cubic diamond (carbon), substitutional Si atom paired with a substitutional B atom, charge 0, spin 1/2, about C3v symmetry, nucleus: C with 4 C at 1.53 to 1.55 Å, 4.2 Å from the atom with the most spin, mean of 3 alike by HSE06 -> ¹³C Fermi contact term a 5.42 MHz, axial component b of the carbon-13 hyperfine tensor (A∥ = a + 2b) 2.26 MHz, integrated spin magnetization in the atom's Voronoi volume 0.015 electrons, s-projected spin magnetization within the atom's PAW sphere 0.001 electrons, spin-up minus spin-down p occupation in the atom's PAW sphere 0.010 electrons
4H-silicon carbide (P6<sub>3</sub>mc, hexagonal), Re at the Si position, 4H polytype, charge +2, spin 1/2, on the quasi-cubic site of Si, about C1 symmetry, nucleus: C with 3 Si at 1.92 to 1.96 Å and 1 Re at 1.95 Å, 1.95 Å from the atom with the most spin by DD-PBE0 on HSE06 geometries -> ¹³C Fermi contact term a -14.2 MHz, axial component b of the carbon-13 hyperfine tensor (A∥ = a + 2b) 3.54 MHz, integrated spin magnetization in the atom's Voronoi volume 0.029 electrons